compound; symmetry; method; density [g/cm³]; energy above competing phases [meV/atom]; cohesive energy [eV/atom]; states at Fermi level [per eV per atom]
LaMnAl; Imma; r²SCAN; 5.47; 6; 3.89; 0.73